r2SCAN+rVV10 run on SiN2 (Pa-3), -1.2% uniaxial strain along [001] finished: me* = 0.64 m₀
rVV10 run on ordered Hf0.2Ti0.8S2 (P-3m1, no. 164), ε_biax = +3% in the (0001) plane (remark: doubtful: the gap is so narrow that the bands may be crossed or inverted) finished: theoretical lowest direct bandgap = 0.201 eV
r²SCAN run on vanadium nickel germanide (VNiGe) (P-6m2, no. 187) finished: mean density of states in a window of roughly ±0.2 eV centred on EF = 0.999 states/eV per atom, mean Fermi speed = 1.907 10⁵ m/s
r2SCAN+SOC run on intermetallic La4Pd5In (P4/mmm, no. 123) finished: mean density of states in a window of roughly ±0.2 eV centred on EF = 0.693 states/eV per atom